[PBEsol] Ti5C3P2 (space group R-3m): formation energy = -1.08 eV per atom
[PET-OMAD-S (machine-learned potential)] molybdenum indium carbide (Mo2InC) (space group R3m): bulk modulus = 166 GPa
[MACE-MPA-0 (machine-learned potential)] Ti-Mn-Cu compound Ti4MnCu3 (space group P4/mmm): volume = 14.1 Å³ per atom
[DD-r2SCANH] Li3MoO3F3 (space group R3): calculated band gap = 7.58 eV